First-principles data

1. monoclinic ZrO2 [P21/c], Ca on Zr's site next to N on O's site: HSE06 (remark: Ca_Zr–N_O(+5) may not be converged) total magnetization for charge state q = +5 0 μ_B
2. Ge, V$_{\mathrm{Ge}}$–V$_{\mathrm{Ge}}$ pair: HSE06 (remark: another spin is within 0.1 eV) total magnetization for charge state q = 0 0 μ_B, total magnetization for charge state q = -1 1 μ_B